Calculated properties

Task: estimate the r2SCAN+D3(BJ) result for Zr2Se5S [No. 6].
Answer: E_form -1.3 eV per atom

Q: What does PET-OMat-S (machine-learned potential) give for Hg4MgSeTe4 [No. 44]?
A: The E_form is -0.3 eV per atom.